Ge(100)-(2×1) passivated with one H per dimer atom, in which 6.3 H/nm² have been swapped for F, surface area of 1.28 nm² per cell by r2SCAN+rVV10 (remark: this method missed its lab check on level shifts) → E<sub>VBM</sub> − E<sub>vac</sub> for the upper half of the slab -7.23 eV, LUMO energy of the top half of the slab with respect to the vacuum level -5.91 eV
initially bare GaN(10-10), after adsorbing 4.1 Cl per nm², 0.99 nm² cell by HSE06//r2SCAN+rVV10 → E<sub>VBM</sub> − E<sub>vac</sub> for the upper half of the slab -7.28 eV, LUMO energy of the top half of the slab with respect to the vacuum level -3.58 eV